Calculated properties

* near-interface Sn_In in an a-HfO2/a-In3GaZn2O8 stack, 6.3 Å deep in the a-In3GaZn2O8 layer measured from interface 2, bonded to 5 O: r²SCAN (remark: one site in one model; shallow levels aren't counted) stable defect charge from VBM to CBM of amorphous In3GaZn2O8 1 e